r2SCAN predicts that the (100) surface of Ti2NbAl5 in I4/mmm (9.8 Å film) has an average DOS within approximately ±0.2 eV of the Fermi level of 0.588 states/eV per atom.

HSEsol+SOC predicts that PtCsF6 in R-3m, No. 166 has an average DOS within approximately ±0.2 eV of the Fermi level of 0.692 states/eV per atom.

HSE06 predicts that a (001) film of TaPt2 (about 10 Å thick) has an average DOS within approximately ±0.2 eV of the Fermi level of 0.427 states/eV per atom.

LDA gives the (100) surface of FePdP in P4/nmm (7.2 Å film) an average DOS within approximately ±0.2 eV of the Fermi level of 0.808 states/eV per atom and a maximum atom-resolved spin moment of 1.964 Bohr magnetons.

r2SCAN+SOC gives the PdSrP (001) surface in P2_13, No. 198 (9.5 Å slab) an average DOS within approximately ±0.2 eV of the Fermi level of 0.419 states/eV per atom.

PBEsol predicts that the (110) surface of NbVCo2 in P4/mmm (3.9 Å film) (remark: doubtful) has an average DOS within approximately ±0.2 eV of the Fermi level of 1.289 states/eV per atom and a maximum atom-resolved spin moment of 0.000 Bohr magnetons.

r2SCAN+D3(BJ)-ATM predicts that the (110) surface of V2Pd3 in I4/mmm (7.6 Å film) (remark: doubtful: the run may have ended in a false, metastable or unconverged electronic or spin state) has an average DOS within approximately ±0.2 eV of the Fermi level of 0.856 states/eV per atom, a spin polarization around the Fermi energy of 38.44 % and a maximum atom-resolved spin moment of 2.293 Bohr magnetons.

r2SCAN gives a (100)-cut slab of Ta2ZrHfSi2 (around 8 angstroms thick, outermost tantalum swapped out for vanadium) an average DOS within approximately ±0.2 eV of the Fermi level of 1.002 states/eV per atom.

r2SCAN predicts that the (100) surface of YRu2GeSi in I4mm (6.2 Å film) has an average DOS within approximately ±0.2 eV of the Fermi level of 0.643 states/eV per atom.

PBEsol predicts that the (110) surface of Co2Hf3Si4 in C2/m (7.1 Å film) has an average DOS within approximately ±0.2 eV of the Fermi level of 0.665 states/eV per atom.

HISS+SOC gives a 2D sheet of antimony phosphide in P-1, No. 2 (2L) an average DOS within approximately ±0.2 eV of the Fermi level of 0.108 states/eV per atom.

r2SCAN gives HfZr3NbN5 in Imm2 an average DOS within approximately ±0.2 eV of the Fermi level of 0.351 states/eV per atom.

rev-vdW-DF2 gives the Ni3Ge (100) surface in I4/mmm, No. 139 (7.2 Å slab) an average DOS within approximately ±0.2 eV of the Fermi level of 1.117 states/eV per atom.

HSE06 predicts that the NbTi5 (010) surface in Amm2, No. 38 (9.8 Å slab) has an average DOS within approximately ±0.2 eV of the Fermi level of 0.704 states/eV per atom.

HISS gives the Ag8Au3 (100) surface in C2/m, No. 12 (8.7 Å slab) (remark: doubtful) an average DOS within approximately ±0.2 eV of the Fermi level of 0.223 states/eV per atom.

HSEsol+SOC gives the YLaPS (11-20) surface in R3m, No. 160 (8.1 Å slab) an average DOS within approximately ±0.2 eV of the Fermi level of 0.383 states/eV per atom.

r2SCAN gives the ordered InP0.5Sb0.5 (110) surface in Amm2, No. 38 (6.4 Å slab) an average DOS within approximately ±0.2 eV of the Fermi level of 0.364 states/eV per atom.

HSE06 predicts that the AlIr2HfSr (100) surface in I-4m2, No. 119 (17.0 Å slab) (remark: doubtful) has an average DOS within approximately ±0.2 eV of the Fermi level of 0.388 states/eV per atom.

r2SCAN predicts that the Al4CoRhRu2 (11-20) surface in R3m, No. 160 (6.2 Å slab) has an average DOS within approximately ±0.2 eV of the Fermi level of 0.659 states/eV per atom.

HSE06 gives the Ga5CuPd6 (001) surface in P2/m, No. 10 (18.4 Å slab) an average DOS within approximately ±0.2 eV of the Fermi level of 0.284 states/eV per atom.

HSEsol predicts that the AgAuSb (110) surface in F-43m, No. 216 (18.2 Å slab) has an average DOS within approximately ±0.2 eV of the Fermi level of 0.338 states/eV per atom.

r2SCAN gives a (100)-cut slab of lanthanum cobalt oxyphosphide (around 10 angstroms thick, outermost lanthanum swapped out for lutetium) (remark: doubtful) an average DOS within approximately ±0.2 eV of the Fermi level of 0.279 states/eV per atom.

optB88-vdW predicts that the Ir2Ti (010) surface in Cmmm, No. 65 (5.9 Å slab) has an average DOS within approximately ±0.2 eV of the Fermi level of 1.064 states/eV per atom.

r2SCAN gives the PtHfSr (100) surface in P4/nmm, No. 129 (9.3 Å slab) an average DOS within approximately ±0.2 eV of the Fermi level of 1.230 states/eV per atom.

r2SCAN predicts that the CuAuRh2Sc4 (10-10) surface in R-3m, No. 166 (6.6 Å slab) has an average DOS within approximately ±0.2 eV of the Fermi level of 0.692 states/eV per atom.

PBEsol predicts that BaAuSn in Imm2 has an average DOS within approximately ±0.2 eV of the Fermi level of 0.389 states/eV per atom, a VRH shear modulus G of 26.34 GPa, an isotropic Young's modulus in the Voigt–Reuss–Hill (VRH) scheme of 67.23 GPa, a Poisson's ratio (Voigt–Reuss–Hill average) of 0.276, a polycrystalline longitudinal sound velocity of 3.086 km s⁻¹ and a transverse wave speed cT in a polycrystalline solid of 1.716 km s⁻¹.

LDA gives a (100)-cut slab of rhodium monoarsenide (around 11 angstroms thick, outermost arsenic swapped out for antimony) an average DOS within approximately ±0.2 eV of the Fermi level of 0.653 states/eV per atom.

rMGGAC predicts that AuAg4 in I4/m has an average DOS within approximately ±0.2 eV of the Fermi level of 0.254 states/eV per atom.

BEEF-vdW predicts that the Ni2UAs2 (100) surface in P4/nmm, No. 129 (4.1 Å slab) has an average DOS within approximately ±0.2 eV of the Fermi level of 1.305 states/eV per atom, a spin polarization around the Fermi energy of 48.95 % and a maximum atom-resolved spin moment of 2.054 Bohr magnetons.

PBEsol predicts that ZrCuAl in P-62m has an average DOS within approximately ±0.2 eV of the Fermi level of 0.439 states/eV per atom, a VRH shear modulus G of 73.95 GPa, an isotropic Young's modulus in the Voigt–Reuss–Hill (VRH) scheme of 187.2 GPa, an elastic stiffness c11 of 215.2 GPa, an elastic stiffness c12 of 81.86 GPa and an elastic stiffness c13 of 103.7 GPa.

BEEF-vdW predicts that the BiPt2Y2 (100) surface in P4/mbm, No. 127 (15.8 Å slab) (remark: doubtful) has an average DOS within approximately ±0.2 eV of the Fermi level of 0.448 states/eV per atom.

WC gives the (100) surface of BaNbRhAs2 in I-4m2 (6.1 Å film) an average DOS within approximately ±0.2 eV of the Fermi level of 0.692 states/eV per atom.